Calculated properties

[r2SCAN molecular dynamics] pristine tungsten (110) surface, one impact of a neutral 50 eV Ar atom, incidence: normal, impact parameters: 0.87 Å (first-layer W) and 0.84 Å (W, 2.1 Å deep), slab temperature: 0 K, depth origin: topmost host atom, positive downward (remark: one trajectory, not a mean): distance from the projectile to its nearest atom (at 24 fs) = 1.47 Å, distance from the projectile to its nearest atom (at 30.2 fs) = 1.80 Å, distance from the projectile to its nearest atom (at 44.3 fs) = 2.02 Å, distance from the projectile to its nearest atom (at 56.2 fs) = 3.13 Å, distance from the projectile to its nearest atom (at 62 fs) = 3.46 Å, distance from the projectile to its nearest atom (at 73.5 fs) = 4.33 Å
[HSE06 on r2SCAN+rVV10 geometries] free-standing (011) slab of polar orthorhombic (Pca21) ZrO2 with 8 cation layers, slab at -3% equibiaxial strain, polar axis along [001], coverage of 1 OH⁻ (positive face) and 1 H⁺ (negative face) per 36 Å² (remark: not checked against measurements; it may have no barrier to the lower form; sensitive to the arrangement of H; only metastable; the k-mesh can miss a band edge): ionisation energy (polarization's positive face) = 7.51 eV, ionisation energy (polarization's negative face) = 6.27 eV, electron affinity (polarization's positive face) = 2.92 eV, electron affinity (polarization's negative face) = 1.67 eV, calculated band gap (counting any surface states) = 4.6 eV
[PBE0-D3(BJ) on r2SCAN+rVV10 geometries] BPSG (Si28B6P4O75 model, Si:B:P = 14:3:2), reaction P=O + HF → P(F)-OH of one molecule with one P=O bond, 3 typical bonds, averaged (remark: barely checked against measurements; the glass is a bond-switching model; probably about 0.2 eV too low, to judge by coupled cluster on molecules): transition-state energy (relative to the free gas and the empty glass) = 0.46 eV, activation barrier (from the molecule's lowest state beside the bond) = 0.97 eV
[rev-vdW-DF2] Mo on S's site in free-standing monolayer MoS2 (2H) under 2% biaxial compression (remark: not checked against measurements): formation energy when neutral (from bcc Mo and α-S) = 5.15 eV, formation energy when neutral (Mo-rich) = 3.83 eV, formation energy when neutral (S-rich) = 7.78 eV